First-principles data

LiGd3Ag4 (Im-3m) by LAK (remark: doubtful: the cell and its end members may not have kept one structure) -> energy of mixing from GdAg and LiAg in the Pm-3m structure 25.26 meV/atom